Ir4Sb9As3 [R3], (12-32) surface by DFT (r2SCAN) (remark: may be polar) => surface energy 1.15 J/m2
BaIr2Be2 [I4/mmm] by DFT (PBEsol) => shear modulus 38 GPa, Young's modulus 97 GPa
Nb5MoB12 [P6/mmm] by DFT (r2SCAN) => volume 9.2 Å³/atom
hexagonal Mn5Si3 [P63/mcm], (0001) surface by DFT (r2SCAN) => surface energy 1.74 J/m2